Simulation summary

Experiment gives GaLiSe2 (Pna21) a density of 4.24 g/cm³ (single crystal, calculated from X-ray cell). tetragonal GaLiSe2 (I-42d) was studied in r2SCAN+rVV10, where its mass density equals 4.24 g cm⁻³, its energy relative to competing phases equals -75 meV/atom and its E_coh equals 3.56 eV/atom.